HSE06 on r²SCAN geometries predicts that an O atom (bonded to 1 In and 2 Ga; 3.09 Å from the defect) at interstitial H (charge -1; as a hydroxyl; nearest metals Ga at 2.5 Å, Zn at 2.7 Å, In at 2.8 Å, In at 3.1 Å and In at 3.1 Å) in a-InGaZnO4 at a low density of 4.75 g/cm³ (remark: such values missed their lab check; a learned potential made the glass; metals trap two of the electrons, and in HSE06 such forms are almost never as stable as charge +1; includes a lasting rearrangement of the glass) has an electric quadrupole coupling constant C_Q of the O-17 nucleus of 6.04 MHz.